Calculated properties

GGA-PBEsol predicts that In3AsP2 (space group Cc) (remark: doubtful: the gap is so narrow that the bands may be inverted) has a reciprocal of the direction-averaged inverse hole effective mass of 0.055 m₀. LDA predicts that F_O (site 1 of 2) in Rb3TaO8 (space group #121) (1 in 16) has a total spin magnetic moment of the cell of 1 μ_B and a maximum local spin moment of 0.254 μ_B. r²SCAN predicts that the (110) surface of chalcopyrite CuAlS2 (space group I-42d) (3.7 Å film) has a valence band maximum below the vacuum level of 6.06 eV. rev-vdW-DF2 predicts that C_N (site 3 of 5) in Al2B3N5 (space group #8) (20% C) has a unit cell dimension a of 5.603 Å, a cell length b of 2.716 Å, a c-axis length of 11.81 Å, an average distance from the dopant site to its 3 nearest neighbors of 1.565 Å and a relative change in volume per atom of 1.770 %. GGA-PBEsol gives the (001) face of InCl (space group #63) (20.3 Å film) a calculated E_g^dir of 1.537 eV. GGA-PBEsol gives V_N^{0} in a sheet of BN (under +1.6% of biaxial strain in its plane, 32-atom cell) a vertical distance between the top and bottom atoms of 0.000 Å, an average outward displacement of the defect's nearest neighbors of -0.059 Å and a maximum change in position of a host atom of 0.059 Å. r²SCAN gives a neutral Zn-on-Te antisite in Zn2STe (space group R3m) (28-atom cell) an average outward displacement of the defect's nearest neighbors of -0.183 Å and a maximum change in position of a host atom of 0.391 Å. HSE06@PBE gives SnSi2Ge3 (space group #44) a calculated E_g^dir of 1.160 eV.